Computed values

Bi₂TmO₄Br (space group P4/mmm) by r2SCAN meta-GGA => electron occupation of the 2p subshell per oxygen atom 5.0, centre of gravity of the occupied O 2p states with respect to the top of the valence band -2.53 eV, electron occupation of the 4p subshell per bromine atom 5.5, centre of gravity of the occupied Br 4p states with respect to the top of the valence band -1.81 eV
La₂Te₂S (space group Ibam) by r2SCAN+rVV10 => elastic stiffness C44 15.5 GPa, elastic stiffness C55 24.1 GPa, elastic stiffness C66 11.3 GPa